[r²SCAN] rock-salt CoO: ΔE_f = -1.1 eV atom⁻¹; vs lab value: formation enthalpy = -239.3 kJ/mol, or -1.24 eV/atom (cubic, 298 K)
[r²SCAN] Mg₂TaO₄ [I4₁/amd] (remark: the magnetic order is undecided): magnetization M = 0.0 μB per atom
[r²SCAN] BaIn₂ZrSe₆ [R3̄m]: magnetization M = 0.0 μB per atom
[r²SCAN] Li₄As₂O₇ [P1̄]: optical dielectric constant calculated with r2SCAN = 2.62
[r²SCAN] BaZnW₂Te₆ [P1]: ρ = 6.88 g/cm³, decomposition energy ΔE_d (compound minus competing phases) = 98 meV atom⁻¹, cohesive energy (E_coh) = 3.82 eV atom⁻¹, DOS at the Fermi level = 0.15 per eV per atom
[r²SCAN] Cu₂HfO₃ [P6₃cm]: magnetization M = 0.0 μB per atom
[r²SCAN] Ga₂WN₄ [R3̄]: volume = 14 Å³/atom
[r²SCAN] Ti₂VCN₂ [Immm]: shear modulus = 207 GPa, Young's modulus = 496 GPa
[r²SCAN+rVV10] TiH [F4̄3m]: calculated bandgap = 0.0 eV
[r²SCAN+rVV10] FeSe [I-4m2]: ΔE_f = -0.3 eV atom⁻¹; vs lab value: FeSe (P4/nmm): formation enthalpy = -75.3 kJ/mol (298 K)
[r²SCAN] RuBe₃ [Pm3̄m]: calculated bandgap = 0.0 eV
[r²SCAN+rVV10] IrSF [C2/m]: ρ = 9.76 g/cm³, decomposition energy ΔE_d (compound minus competing phases) = -41 meV atom⁻¹, cohesive energy (E_coh) = 4.90 eV atom⁻¹